amorphous InGaZnO4, Zn atom (bonded to 4 O; 2.60 Å from the defect) at interstitial H (charge -1; as a hydroxyl; nearest metals Zn at 2.3 Å, Ga at 2.4 Å, Zn at 2.6 Å, Ga at 2.7 Å and Zn at 2.7 Å) | DFT (r2SCAN) (remark: not checked against measurements; a learned potential made the glass; the structure isn't a minimum in HSE06; it may ionize in a larger cell; metals trap two of the electrons, and in HSE06 such forms are almost never as stable as charge +1; includes a lasting rearrangement of the glass; without the cell's charged background, about 0.2 eV higher per unit of positive charge; with the core hole its sign may differ) | initial-state contribution to the Zn 1s binding energy shift from the average over Zn atoms in the defect-free film: -0.01 eV | initial-state Zn 1s core-level binding energy shift relative to the same atom in the defect-free structure: -0.03 eV